DFT results

Q: What does optB88-vdW give for IrCuAl2 [Pmmm] (under -3% of biaxial strain in the (100) plane)?
A: The DOS within ~0.4 eV of EF is 0.327 states/eV per atom.